{"compound": "WAlN3", "space_group": "P21/m, no. 11", "method": "PET-MAD-S 1.6 (machine-learned potential)", "GH [GPa]": 36.41, "E_Hill [GPa]": 91.40, "νH": 0.255, "polycrystalline longitudinal sound velocity [km/s]": 4.159, "shear sound speed (polycrystalline) [km/s]": 2.384, "ΘD (elastic) [K]": 334.4}
{"compound": "Sc2CuLiTe4", "space_group": "I-42m, no. 121", "method": "SevenNet-0 (machine-learned potential)", "GH [GPa]": 8.36, "E_Hill [GPa]": 23.24, "C11 [GPa]": 41.52, "C12 [GPa]": 30.34, "C13 [GPa]": 32.10, "C33 [GPa]": 44.33}
{"compound": "Mg2CaNAs", "space_group": "P4/mmm, no. 123", "method": "PET-OMat-S+D3(BJ) (machine-learned potential)", "GH [GPa]": 63.50, "E_Hill [GPa]": 150.7, "C11 [GPa]": 162.1, "C12 [GPa]": 62.08, "C13 [GPa]": 27.17, "C33 [GPa]": 166.8}
{"compound": "Ga3InSc4Sr4", "space_group": "I4mm, no. 107", "method": "PET-MAD-S 1.6 (machine-learned potential)", "GH [GPa]": 24.42, "E_Hill [GPa]": 62.00, "highest Γ-point phonon frequency of the simulation cell [cm⁻¹]": 257.1, "enthalpy of mixing ΔH_mix from the P4/nmm end members SrScIn and SrScGa [meV per atom]": 11.18, "νH": 0.270, "polycrystalline longitudinal sound velocity [km/s]": 4.380}